r²SCAN gives a Ga atom (bonded to 4 O; 3.03 Å from the defect) at interstitial H (charge -1; as H on metal; nearest metals Ga at 1.6 Å, In at 2.3 Å, Zn at 2.7 Å, Ga at 3.0 Å and Ga at 3.0 Å) in InGaZnO<sub>4</sub> (amorphous, low density, 4.75 g/cm³) (remark: not checked against measurements; a learned potential made the glass; usually not the lowest form at this charge; includes a lasting rearrangement of the glass; without the cell's charged background, about 0.2 eV higher per unit of positive charge; with the core hole its sign may differ) an initial-state Ga 1s binding-energy shift (relative to its element's mean in the defect-free film) of 0.18 eV and an initial-state Ga 1s binding-energy shift (relative to the same atom without the defect) of -0.05 eV.